Task: estimate the DFT-PBEsol result for monoclinic Sn₄S₅TeSe₂ [Cm, No. 8].
Answer: average distance from Se to its 3 nearest neighbors 2.709 angstrom and average distance from Te to its 3 nearest neighbors 2.886 angstrom

Task: estimate the PBE+D3(BJ) result for monoclinic W₃MoTe₃Se₅ [Pm, No. 6].
Answer: average distance from Se to its 3 nearest neighbors 2.563 angstrom

Task: estimate the PBE+D3(BJ) result for monoclinic Bi₄Sb₄S₆Te₅Se [Pm, No. 6].
Answer: average distance from Se to its 3 nearest neighbors 2.856 angstrom and average distance from Te to its 3 nearest neighbors 3.098 angstrom

Task: estimate the DFT-PBE result for monoclinic Sn₄S₆TeSe [Cm, No. 8].
Answer: average distance from Se to its 3 nearest neighbors 2.726 angstrom and average distance from Te to its 3 nearest neighbors 2.910 angstrom